Simulation summary

r2SCAN+rVV10 run on α-cristobalite SiO2(101) slab with single (Q3) silanols at a coverage of 4.9 nm⁻², C atom (in C3H7Cl2Si; bonded to 3 H and C) of the adsorbed product of the step O-H* + Si(nPr)Cl3 → O-Si(nPr)Cl2* + HCl, θ = 0.61 nm⁻² (remark: the product may have lower forms) finished: bond length C-H = 1.09 Å, bond length C-C = 1.52 Å, height above the adsorbate-free surface's top heavy atom = 2.0 Å